Computed values

Calculations on substitutional molybdenum on the tungsten site in Ca2FeO6W in R3, #146 (sublattice concentration 1/4) with DFT-r2SCAN (remark: doubtful) yield an electronic density of states near the Fermi level (within about 0.4 eV) of 0.192 states/eV per atom, a spin polarization around the Fermi energy of -99.97 %, a net spin magnetic moment per cell of 16 μ_B and a largest local spin magnetic moment μ_spin of 3.831 μ_B.

With vdW-DF2, we obtain for neutral interstitial oxygen in B2Fe2Hf in I4/mmm, #139 (40-atom cell, chemical potentials of the pure elements) (remark: doubtful: it includes the strain energy of another functional's geometry) a formation energy of 1.36 eV.

With MGGAC, we obtain for the (110) surface of KBaSb in F-43m (17.3 Å film) an E_vac − E_VBM of 3.26 eV.

Calculations on P substituting for Cu in spinel GeCu2O4 in I41/amd (1 in 8) with DFT-PBEsol (remark: doubtful: it relaxed to a cell whose proportions differ from the given one's by over 8%) yield a net spin magnetic moment per cell of 0.613 μ_B and a largest local spin magnetic moment μ_spin of 0.497 μ_B.

With DFT (LDA), we obtain for the (001) surface of NiFe2Se4 in C2/m (5.2 Å film) an E_vac − E_F of 4.87 eV.

Calculations on Al2As2GaIn3P4 in Cm, #8 with SCAN+rVV10 (remark: doubtful: it includes the strain energy of another functional's geometry) yield a formation energy of -0.44 eV atom⁻¹.

With DFT (LDA), we obtain for CaZn in Pm-3m a calculated bandgap energy of 0.00 eV.

Calculations on Hf2NNiZn in P4/nmm, #129 with MACE-MPA-0 (machine-learned potential) yield a formation energy of -0.90 eV atom⁻¹.

Calculations on SmTlTe2 in R-3m with DFT-PBEsol yield a net magnetic moment μ of 1.30 Bohr magnetons per atom.

Calculations on a (110) film of CoPt5 (about 8 Å thick ({100} on the underlying cubic axes), with Fe for the outermost Co) with DFT-HSE06 (remark: doubtful) yield an E_vac − E_F of 5.33 eV.

Calculations on substitutional mercury on the aluminum site in chalcopyrite AgAlS2 (sublattice concentration 1/8) with HLE17 yield a net spin magnetic moment per cell of 0.993 μ_B and a largest local spin magnetic moment μ_spin of 0.101 μ_B.

With r2SCAN+rVV10, we obtain for substitutional manganese on the silicon site (next to 2 Ge and 2 Sn) in ordered Sn0.375Ge0.375Si0.25 in Pmm2, #25 (sublattice concentration 1/8) an energy of substitution of 0.82 eV.

Calculations on substitutional bismuth on the tin site in Co2RuSc3Sn3 in P-62m, #189 (sublattice concentration 1/9) with DFT-HSE06 yield an electronic density of states near the Fermi level (within about 0.4 eV) of 0.272 states/eV per atom, a spin polarization around the Fermi energy of -5.80 %, a net spin magnetic moment per cell of 6.611 μ_B and a largest local spin magnetic moment μ_spin of 1.797 μ_B.

With DFT-r2SCAN, we obtain for a neutral germanium vacancy defect (next to 2 Ge, 3 Si and 5 W) in ordered W0.8Mo0.2GeSi in Cm, #8 (30-atom cell, chemical potentials of the pure elements) a formation energy of 1.69 eV.

With DFT-PBEsol, we obtain for the (010) surface of ScBi2S4Cl in C2/m (5.9 Å film) a CBM depth below vacuum of 4.77 eV.

Calculations on a (110)-oriented surface of AlCoIrMn in F-43m, #216 (d_slab = 4.1 Å) with PBEsol+SOC yield a surface formation energy of 2.47 J m-2.

Calculations on CdCl6InRb in P312, #149 with DFT (LDA) (remark: doubtful: it includes the strain energy of another functional's geometry) yield a formation energy of -1.47 eV atom⁻¹.

With DFT-r2SCAN, we obtain for O8Sr7Ta in I4/mmm, #139 (far configuration) (remark: doubtful: it includes the strain energy of another functional's geometry) a defect pairing energy (negative when pairing is favourable) of -1.861 eV.

With DFT-HSE06, we obtain for a (010)-oriented surface of ordered Mg0.5Cd0.25Hg0.25Se in Cm, #8 (d_slab = 6.4 Å) a CBM depth below vacuum of 3.68 eV.

Calculations on H substituting for O (site 3 of 3) in Lu2Si2O7 in C2/m (1 in 28) with DFT-r2SCAN yield an energy of substitution of 6.95 eV.

With HSEsol, we obtain for Ba3Os2RuRh3P6 in F222 an electronic density of states near the Fermi level (within about 0.4 eV) of 0.293 states/eV per atom and a formation energy referenced to the I-4m2 phases of BaRuRhP2 and BaOsRhP2 of -1.889 meV per atom.

Calculations on Ag substituting for Cd (site 4 of 7) in Cd7ZnS2Se6 in Pm (1 in 14) with N12 yield a calculated widest DOS gap near the Fermi level E_F of 0.630 eV and a calculated E_LUMO − E_HOMO of 0.000 eV.

With MACE-MPA-0 (machine-learned potential), we obtain for Cu2RuY4Zn in R-3m, #166 an average volume per atom of 21.3 Å³/atom.

With mTASK, we obtain for a (101)-oriented surface of Mo5NbW4 in P4/mmm, #123 (d_slab = 9.3 Å) an electronic density of states near the Fermi level (within about 0.2 eV) of 0.681 states/eV per atom.